{"formula": "PH3 adsorbed on diamond(111), with one H on each top C atom", "case": "coverage 1.14 per nm², intact", "xc": "r2SCAN+rVV10", "remark": "not checked against measurements", "adsorption energy (negative if bound) [eV]": -0.17}